Simulation summary

MgIr3P2 [C2/m]
functional: DFT-r2SCAN
electron occupation of the 5d subshell per iridium atom: 8.0
centroid of the occupied Ir 5d PDOS (E_F = 0): -3.58 eV
electron occupation of the 3p subshell per phosphorus atom: 3.6
centroid of the occupied P 3p PDOS (E_F = 0): -5.87 eV

Na9GdGe4S12 [C2]
functional: DFT-r2SCAN
electron occupation of the 5d subshell per gadolinium atom: 1.7
electron occupation of the 4f subshell per gadolinium atom: 7.1
centroid of the occupied Gd 4f PDOS (E_VBM = 0): -4.47 eV
electron occupation of the 4s subshell per germanium atom: 1.2
centroid of the occupied Ge 4s PDOS (E_VBM = 0): -9.27 eV
electron occupation of the 4p subshell per germanium atom: 2.3

hexagonal HoMn₆Sn₆ [P6/mmm, no. 191]
functional: DFT-r2SCAN
electron occupation of the 5p subshell per tin atom: 3.0
centroid of the occupied Sn 5p PDOS (E_F = 0): -3.26 eV

monoclinic CsRb₂PdF₆ [P2₁/c, no. 14]
functional: DFT-r2SCAN
electron occupation of the 2p subshell per fluorine atom: 5.7
centroid of the occupied F 2p PDOS (E_VBM = 0): -3.57 eV

TiNi4As2 [P42/mnm]
functional: DFT-r2SCAN
electron occupation of the 3d subshell per titanium atom: 3.0
centroid of the occupied Ti 3d PDOS (E_F = 0): -1.95 eV
electron occupation of the 3d subshell per nickel atom: 8.9
centroid of the occupied Ni 3d PDOS (E_F = 0): -2.14 eV
electron occupation of the 4s subshell per arsenic atom: 1.6
centroid of the occupied As 4s PDOS (E_F = 0): -12.87 eV

Ti3Ga [I4/mmm]
functional: DFT-r2SCAN
electron occupation of the 3d subshell per titanium atom: 2.9
centroid of the occupied Ti 3d PDOS (E_F = 0): -1.26 eV
electron occupation of the 4s subshell per gallium atom: 1.2
centroid of the occupied Ga 4s PDOS (E_F = 0): -6.92 eV
electron occupation of the 4p subshell per gallium atom: 2.7
centroid of the occupied Ga 4p PDOS (E_F = 0): -2.53 eV

monoclinic LaThN₂I [P2₁/m, no. 11]
functional: r²SCAN+rVV10
electron occupation of the 5f subshell per thorium atom: 0.7
centroid of the occupied Th 5f PDOS (E_VBM = 0): -1.24 eV
electron occupation of the 2p subshell per nitrogen atom: 3.8
centroid of the occupied N 2p PDOS (E_VBM = 0): -1.45 eV
electron occupation of the 5p subshell per iodine atom: 5.3
centroid of the occupied I 5p PDOS (E_VBM = 0): -3.40 eV

rhombohedral silver aluminum oxide [R3m, no. 160]
functional: DFT-r2SCAN
electron occupation of the 4d subshell per silver atom: 9.8
centroid of the occupied Ag 4d PDOS (E_VBM = 0): -2.70 eV
electron occupation of the 3p subshell per aluminum atom: 0.7
centroid of the occupied Al 3p PDOS (E_VBM = 0): -4.15 eV
electron occupation of the 2p subshell per oxygen atom: 5.2
centroid of the occupied O 2p PDOS (E_VBM = 0): -3.06 eV

monoclinic Li₃LaU₂Se₆ [C2/m, no. 12]
functional: DFT-r2SCAN
electron occupation of the 5d subshell per lanthanum atom: 1.8
electron occupation of the 4f subshell per lanthanum atom: 0.2
centroid of the occupied La 4f PDOS (E_VBM = 0): -2.66 eV
electron occupation of the 6d subshell per uranium atom: 2.0
electron occupation of the 5f subshell per uranium atom: 3.1
centroid of the occupied U 5f PDOS (E_VBM = 0): -0.48 eV

triclinic Y₆O₅F₈ [P1, no. 1]
functional: DFT-r2SCAN
electron occupation of the 4d subshell per yttrium atom: 1.1
centroid of the occupied Y 4d PDOS (E_VBM = 0): -2.95 eV
electron occupation of the 2p subshell per oxygen atom: 4.9
centroid of the occupied O 2p PDOS (E_VBM = 0): -1.39 eV
electron occupation of the 2p subshell per fluorine atom: 5.6
centroid of the occupied F 2p PDOS (E_VBM = 0): -4.01 eV

tetragonal Cs₅AgI₄ [I4/mmm, no. 139]
functional: r²SCAN+rVV10
electron occupation of the 5p subshell per cesium atom: 6.0
centroid of the occupied Cs 5p PDOS (E_VBM = 0): -8.76 eV
electron occupation of the 4d subshell per silver atom: 10
centroid of the occupied Ag 4d PDOS (E_VBM = 0): -2.84 eV
electron occupation of the 5p subshell per iodine atom: 5.8
centroid of the occupied I 5p PDOS (E_VBM = 0): -2.26 eV

tetragonal PrAsSe [P4/nmm, no. 129]
functional: DFT-r2SCAN
electron occupation of the 5d subshell per praseodymium atom: 2.0
electron occupation of the 4s subshell per arsenic atom: 1.7
centroid of the occupied As 4s PDOS (E_F = 0): -10.19 eV
electron occupation of the 4p subshell per arsenic atom: 3.4
centroid of the occupied As 4p PDOS (E_F = 0): -2.34 eV
electron occupation of the 4p subshell per selenium atom: 4.6